1. OH-terminated α-cristobalite SiO2(101) with 4.9 OH nm⁻² as single silanols, reaction O-GaEt2* + N2H4 → O-GaEt(NHNH2)* + C2H6 (co-reactant's ligand exchange; following O-H* + GaEt3 → O-GaEt2* + C2H6; the grafted Ga is bonded to one O and one OH of the surface), 1.63 nm² surface cell: transition-state theory on RPBE//r²SCAN+rVV10 (remark: r2SCAN+rVV10 missed its lab check on barriers) log10(k/s⁻¹) from the adsorbed state at 100 °C -3.3, log10(k/s⁻¹) from the adsorbed state at 200 °C 0.1, log10(k/s⁻¹) from the adsorbed state at 300 °C 2.3, log10(k/s⁻¹) from the adsorbed state at 400 °C 3.9